Simulation summary

## CH10AlFN2O6P2 (Cmcm), Si_Al center
r2SCAN+rVV10 with HSE06 band edges results
ZPL (h⁺ capture at q = 0): 6.13 eV
relaxation energy for hole capture in charge state 0: 3.40 eV
average vibrational quantum for hole capture by a center of charge 0: 82 meV
lower bound on the Huang–Rhys factor S for hole capture in charge state 0: 41.4
classical barrier ΔE_b for non-radiative hole capture in the 0 charge state: 0.55 eV
emission peak energy for radiative hole capture in charge state 0: 2.73 eV

## V2O5 (Cc), Mn_V center, 4a (0, 0.13, 0)
r2SCAN with HSE06 band edges results
ZPL (h⁺ capture at q = +1): 1.59 eV
relaxation energy for hole capture in charge state +1: 0.81 eV
average vibrational quantum for hole capture by a center of charge +1: 78 meV
lower bound on the Huang–Rhys factor S for hole capture in charge state +1: 10.4
classical barrier ΔE_b for non-radiative hole capture in the +1 charge state: 0.19 eV
emission peak energy for radiative hole capture in charge state +1: 0.78 eV

## YVO4 (I4_1/amd), H_i center
DD-RSH-CAM results
ZPL (h⁺ capture at q = 0): 3.57 eV
lower bound on the Huang–Rhys factor S for hole capture in charge state 0: 16.2
classical barrier ΔE_b for non-radiative hole capture in the 0 charge state: 0.79 eV
emission peak energy for radiative hole capture in charge state 0: 2.13 eV

## TiSn2O4 (P4_2/mbc), Nb_Ti center
r2SCAN with HSE06 band edges results
ZPL (h⁺ capture at q = 0): 1.50 eV
classical barrier ΔE_b for non-radiative hole capture in the 0 charge state: 0.19 eV
emission peak energy for radiative hole capture in charge state 0: 0.75 eV

## Mg2HfO4 (C2/m), interstitial O
r2SCAN with HSE06 band edges results
remark: further charges may be stable
zero-phonon energy for electron capture at a centre of charge 0: 3.09 eV

## rhombohedral BaTiO3 (R3m), Cu_i center
r2SCAN with HSE06 band edges results
remark: further charges may be stable
zero-phonon energy for electron capture at a centre of charge +3: 2.50 eV
structural relaxation energy after a defect of charge +3 captures an electron: 0.89 eV
luminescence band maximum for radiative capture of an electron by the defect with charge +3: 1.61 eV
FWHM at 300 K of the luminescence from electron capture by a centre of charge +3: 0.62 eV

## Bi12GeO20 (I23), O_i center
r2SCAN with HSE06 band edges results
remark: further charges may be stable
zero-phonon energy for electron capture at a centre of charge 0: 2.07 eV
structural relaxation energy after a defect of charge 0 captures an electron: 1.25 eV
mean energy of the phonons coupled to electron capture by a center of charge 0: 58 meV
classical barrier for electron capture by multiphonon emission at a center of charge 0: 0.14 eV
luminescence band maximum for radiative capture of an electron by the defect with charge 0: 0.82 eV
FWHM at 300 K of the luminescence from electron capture by a centre of charge 0: 0.70 eV

## cubic Sc2O3, Mo_i center
r2SCAN with HSE06 band edges results
remark: further charges may be stable
ZPL (h⁺ capture at q = +2): 2.89 eV

## YBi(PO4)2 (I-4m2), V on Y's site
r2SCAN with HSE06 band edges results
remark: further charges may be stable
zero-phonon energy for electron capture at a centre of charge 0: 3.26 eV
structural relaxation energy after a defect of charge 0 captures an electron: 1.35 eV
mean energy of the phonons coupled to electron capture by a center of charge 0: 63 meV
lower bound on the Huang–Rhys factor S for electron capture in charge state 0: 21.4
classical barrier for electron capture by multiphonon emission at a center of charge 0: 0.67 eV
luminescence band maximum for radiative capture of an electron by the defect with charge 0: 1.91 eV

## CuPt-ordered GaAs0.5P0.5, As_i center
r2SCAN with HSE06 band edges results
ZPL (h⁺ capture at q = -1): 0.99 eV
relaxation energy for hole capture in charge state -1: 0.26 eV
average vibrational quantum for hole capture by a center of charge -1: 28 meV
emission peak energy for radiative hole capture in charge state -1: 0.73 eV
emission FWHM at 300 K for hole capture in charge state -1: 0.29 eV

## CuMgVO4 (Cmcm), vanadium on the magnesium site
r2SCAN with HSE06 band edges results
remark: further charges may be stable
ZPL (h⁺ capture at q = 0): 1.43 eV
relaxation energy for hole capture in charge state 0: 0.34 eV
average vibrational quantum for hole capture by a center of charge 0: 64 meV
emission peak energy for radiative hole capture in charge state 0: 1.09 eV
emission FWHM at 300 K for hole capture in charge state 0: 0.38 eV

## cation-ordered wurtzite Zn3WN4, W_Zn center, 4b site (0.25, 0.33, 0.5)
r2SCAN with HSE06 band edges results
zero-phonon energy for electron capture at a centre of charge +3: 2.17 eV
structural relaxation energy after a defect of charge +3 captures an electron: 0.37 eV
mean energy of the phonons coupled to electron capture by a center of charge +3: 81 meV
luminescence band maximum for radiative capture of an electron by the defect with charge +3: 1.80 eV
FWHM at 300 K of the luminescence from electron capture by a centre of charge +3: 0.42 eV